| Formula | Method | As-F distance to the leaving ligand in the reactant [Å] | Total Wiberg-Mayer bond order to the leaving ligand | Relaxed force constant of the bond that breaks [N/m] | Bader charge on the leaving ligand in the reactant [e] | Electronic dissociation energy to unrelaxed fragments [kJ/mol] |
|---|---|---|---|---|---|---|
| gas-phase reaction AsF → As + F | PBE0-D3(BJ) | 1.740 | 0.84 | 423 | -0.68 | 406 |
| gas-phase reaction AsF2 → AsF + F | PBE0-D3(BJ) | 1.729 | 0.78 | 431 | -0.68 | 441 |